{"formula": "ditantalum silicide", "sg": "I4/mcm", "case": "freestanding 0.72-nm-thick (100)-oriented thin film, 7-atomic-layer slab, Si termination on both surfaces, 300 K, current ∥ [010]", "xc": "PBEsol on rescaled r2SCAN geometries", "remark": "not checked against measurements", "ballistic conductance per width (Fermi level shifted by -0.2 eV) [G₀/nm]": 3.96, "ballistic conductance per width (Fermi level shifted by -0.1 eV) [G₀/nm]": 4.42, "ballistic conductance per width (Fermi level shifted by +0.1 eV) [G₀/nm]": 4.23, "ballistic conductance per width (Fermi level shifted by +0.2 eV) [G₀/nm]": 3.56}